Calculated properties

crystal  space group  method  remark  result  measured
Ni2AuSn  Fm-3m  DFT (r2SCAN)  -  C44 69.02 GPa; Poisson's ratio νH in the Hill approximation 0.417  -
Hf₂TiNb₂N₅  R3m  PET-OMat-S (machine-learned potential)  -  C44 173.2 GPa; Poisson's ratio νH in the Hill approximation 0.300; longitudinal wave velocity of the polycrystalline aggregate 6.523 km s⁻¹; transverse elastic wave velocity in the polycrystal 3.484 km s⁻¹; Debye temperature ΘD from the average sound velocity 520.2 K  -
fcc palladium  -  DFT (r2SCAN)  -  C44 62.74 GPa  C44 = 71.37 GPa (single crystal, 293 K, ultrasonic)
CdAl₂SnO₆  P-3m1  MACE-MPA-0+D3(BJ) (machine-learned potential)  -  C44 65.51 GPa  -
CdZnF₄  I4₁/a  PET-OMat-S (machine-learned potential)  -  C44 13.21 GPa; Poisson's ratio νH in the Hill approximation 0.409; longitudinal wave velocity of the polycrystalline aggregate 4.174 km s⁻¹; transverse elastic wave velocity in the polycrystal 1.638 km s⁻¹; Debye temperature ΘD from the average sound velocity 233.9 K  -
NaLi₅Bi₂  P3m1  PET-OMat-S+D3(BJ) (machine-learned potential)  -  C44 13.83 GPa; Poisson's ratio νH in the Hill approximation 0.191; longitudinal wave velocity of the polycrystalline aggregate 3.407 km s⁻¹; transverse elastic wave velocity in the polycrystal 2.107 km s⁻¹; Debye temperature ΘD from the average sound velocity 250.1 K  -
TaWMoN₃  R3  SevenNet-0 (machine-learned potential)  -  C44 63.28 GPa; Poisson's ratio νH in the Hill approximation 0.366; longitudinal wave velocity of the polycrystalline aggregate 5.824 km s⁻¹; transverse elastic wave velocity in the polycrystal 2.681 km s⁻¹; Debye temperature ΘD from the average sound velocity 408.4 K  -
In₂GaSb₃  I-4m2  DFT-PBEsol  doubtful  C44 28.99 GPa; Poisson's ratio νH in the Hill approximation 0.294; Vickers hardness predicted by an empirical model 3.268 GPa; longitudinal wave velocity of the polycrystalline aggregate 3.623 km s⁻¹; transverse elastic wave velocity in the polycrystal 1.958 km s⁻¹; Debye temperature ΘD from the average sound velocity 203.7 K  -